Calculated properties

HISS gives a (001)-oriented surface of tetragonal NiBa₂O₄ (I4/mmm) (6.4 Å film) (remark: doubtful: it includes the strain energy of another functional's geometry) a surface energy of 0.33 J/m2.

r2SCAN+D3(BJ) predicts that a neutral indium vacancy defect (site 5 of 5) in orthorhombic GaIn₅P₂Sb₄ (Pmm2) (24-atom cell, from the pure elements) has a formation energy of 3.12 eV.

r2SCAN+D3(BJ)-ATM gives a (112̄0)-oriented surface of rhombohedral ScYCS (R3m) (3.6 Å film) a surface energy of 1.45 J/m2.

HSE gives iron substituting for silicon (site 5 of 5) in triclinic CaSi₂O₅ (1 in 8) a calculated widest gap near the Fermi level of 1.945 eV, a calculated gap between filled and empty levels of 1.601 eV, a net spin moment of the cell of 4 μB and a largest spin moment on one atom of 3.293 μB.

GGA-PBEsol predicts that orthorhombic ordered Ba₁.₅Sr₀.₅Au₃ (Amm2) has a formation energy of -0.67 eV/atom.

GGA-PBEsol predicts that gallium substituting for germanium in tetragonal Ni₅GeSi (P4/mmm) (1 in 4) has a substitution energy of 0.08 eV.

r²SCAN predicts that a (112̄0)-oriented surface of trigonal Zn₂YbAs₂ (P3̄m1) (6.2 Å film) (remark: doubtful) has an ionization potential of 3.67 eV.

r²SCAN predicts that Sn substituting for Pb in K2H6PbO6 (R-3) (1 in 4) has a lattice constant a of 6.622 Å, a mean distance from the doped site to its 6 nearest neighbours of 2.074 Å and a change in volume per atom of -1.099 %.